DFT results

DFT (r2SCAN) predicts that the 119Sn Mössbauer spectrum of BaNiRhSn2 (space group I-4m2) has a tin isomer shift referenced to SnO2 or CaSnO3 of 1.89 mm/s, a Sn Mössbauer ΔEQ of -1.09 mm/s, a main component Vzz of the EFG tensor at Sn of 12.8 ×10²¹ V/m² and an EFG asymmetry parameter η at the Sn site of 0.45. DFT (r2SCAN) predicts that the 119Sn Mössbauer spectrum of Ca2Cu4Ga3Sn (space group P-4m2) has a tin isomer shift referenced to SnO2 or CaSnO3 of 1.79 mm/s, a Sn Mössbauer ΔEQ of 1.05 mm/s, a main component Vzz of the EFG tensor at Sn of -12.7 ×10²¹ V/m² and an EFG asymmetry parameter η at the Sn site of 0.00. DFT (r2SCAN) gives the 119Sn Mössbauer spectrum of RhZnSn (space group P4/nmm, no. 129) a tin isomer shift referenced to SnO2 or CaSnO3 of 1.86 mm/s, a Sn Mössbauer ΔEQ of -0.07 mm/s, a main component Vzz of the EFG tensor at Sn of 0.80 ×10²¹ V/m² and an EFG asymmetry parameter η at the Sn site of 0.00. r2SCAN+rVV10 predicts that the 119Sn Mössbauer spectrum of HgSn2Bi2 (space group C2/m, no. 12) has a tin isomer shift referenced to SnO2 or CaSnO3 of 2.60 mm/s, a Sn Mössbauer ΔEQ of 0.50 mm/s, a main component Vzz of the EFG tensor at Sn of -5.99 ×10²¹ V/m² and an EFG asymmetry parameter η at the Sn site of 0.07.